r²SCAN ΔSCF on r²SCAN+rVV10 geometries gives a surface Ta atom (bonded to 3 N, and to N of the adsorbate; 0.1 Å above the adsorbate-free surface's top heavy atom) beside reacted SiMe2(NMe2)2 (split into C4H12NSi (on Ta) and C2H6N (on Ta)) on bare θ-TaN(0001), ending in Ta (θ = 1.12 nm⁻²) (remark: its lab check passed, but had no case like this; the surface is metastable, as it has a lower form; its calibration, in a metal, may not carry over; other products may be lower) an E$_B$(Ta 4f7/2) (E$_F$ = 0, calibrated to one experimental line) of 22.73 eV. r²SCAN ΔSCF on r²SCAN+rVV10 geometries predicts that a surface Ta atom (bonded to 10 Ta, and to Ru of the adsorbate; level with the adsorbate-free surface's top heavy atom; one of 2 alike) beside the adsorbed product of the step RuCp2 → Ru(C5H5)* + C5H5* on bare Ta(110) (coverage 0.81 per nm²) (remark: its lab check passed, but had no case like this; the product may have lower forms) has an E$_B$(Ta 4f7/2) (E$_F$ = 0, calibrated to one experimental line) of 21.84 eV, a Ta 4f7/2 BE shift from the substrate signal of 0.27 eV, an initial-state component of the Ta 4f7/2 binding energy shift with respect to the substrate line of 0.24 eV and a core-hole screening contribution to the Ta 4f7/2 BE shift relative to the substrate signal of 0.03 eV.